{"formula": "MoP (10-10)/Ag (100) stack", "xc": "r2SCAN+rVV10", "interface separation energy [J m-2]": 1.88, "closest atomic contact across the interface [Å]": 2.39, "work function of the film minus that of the substrate [eV]": 1.09}
{"formula": "I41md NbP(101) on P3121 GeO2(10-10), fit 3", "xc": "r2SCAN+rVV10", "closest atomic contact across the interface [Å]": 2.13}
{"formula": "Fd-3m MgIn2S4(100) on R-3m RbNdSe2(0001)", "xc": "r2SCAN+rVV10", "interface separation energy [J m-2]": 0.537, "closest atomic contact across the interface [Å]": 2.53, "interfacial dipole [eV]": 3.44}
{"formula": "GaP (110)/MgAl2O4 (110) heterojunction", "xc": "r2SCAN+rVV10 with HSE06 band edges", "valence band offset E_v(film) − E_v(substrate) [eV]": 3.30, "conduction band offset E_c(film) − E_c(substrate) [eV]": -1.76}
{"formula": "2D heterostructure PtO2/BiTeCl", "xc": "HSE06 with r2SCAN's spin-orbit shift", "theoretical band gap E_g of the bottom layer [eV]": 1.54, "theoretical band gap E_g of the top layer [eV]": 3.43}
{"formula": "Al (111)/LaGa2 (0001) stack", "xc": "r2SCAN+rVV10", "interface separation energy [J m-2]": 2.14, "closest atomic contact across the interface [Å]": 3.09, "work function of the film minus that of the substrate [eV]": 0.669}
{"formula": "LiZnP (110)/CaGeN2 (001) heterojunction", "xc": "r2SCAN+rVV10 with HSE06 band edges", "valence band offset E_v(film) − E_v(substrate) [eV]": 1.17, "conduction band offset E_c(film) − E_c(substrate) [eV]": -0.986}
{"formula": "Fe(110) on TiO2(101) (anatase structure)", "xc": "r2SCAN+rVV10", "remark": "this method failed a lab check: a work of adhesion's change between two substrates", "work of interfacial separation per unit area [J m-2]": 1.70, "W_ad (capped at 2γ_metal) [J m-2]": 1.70, "equilibrium wetting angle θ_eq [deg]": 114}
{"formula": "YH2 (111)/Ta3S2 (010) stack", "xc": "r2SCAN+rVV10", "interface separation energy [J m-2]": 0.968, "closest atomic contact across the interface [Å]": 2.56, "work function of the film minus that of the substrate [eV]": -1.99}
{"formula": "Fm-3m Cs2PbCl6(111) on P63mc InN(0001)A", "xc": "r2SCAN+rVV10", "interface separation energy [J m-2]": 1.47, "closest atomic contact across the interface [Å]": 1.75}
{"formula": "BaSi2O5 (100)/Sm2O2S (0001) stack", "xc": "r2SCAN+rVV10", "interface separation energy [J m-2]": 0.352, "closest atomic contact across the interface [Å]": 2.62, "interfacial dipole [eV]": -1.10}
{"formula": "ThO2 (110)/BaSnO3 (110) stack, fit 4", "xc": "r2SCAN+rVV10", "interface separation energy [J m-2]": 1.74, "closest atomic contact across the interface [Å]": 2.03, "interfacial dipole [eV]": -1.70}
{"formula": "Sr2PdO3 (001)/CdZnTe2 (100) [zincblende (110)] heterojunction", "xc": "r2SCAN+rVV10 with HSE06 band edges", "valence band offset E_v(film) − E_v(substrate) [eV]": -0.567, "conduction band offset E_c(film) − E_c(substrate) [eV]": -0.0668}
{"formula": "BiOI on MoSeS", "xc": "r2SCAN+rVV10 with HSE06 band edges", "conduction band offset E_c(top layer) − E_c(bottom layer) [eV]": -0.513}
{"formula": "Ge/Si0.0625Ge0.8125Sn0.125 heterojunction (substrate: Si0.1875Ge0.8125(001))", "xc": "HSE06 with spin–orbit coupling", "conduction band offset E_c(second layer) − E_c(first layer) [eV]": -0.0602, "valence band offset E_v(first layer) − E_v(second layer) [eV]": -0.193, "theoretical band gap E_g of the first layer [eV]": 0.710, "theoretical band gap E_g of the second layer [eV]": 0.456}
{"formula": "Fm-3m NbN(100) on Imm2 SrSi6N8(100)", "xc": "r2SCAN+rVV10", "closest atomic contact across the interface [Å]": 1.79, "interfacial dipole [eV]": -2.25}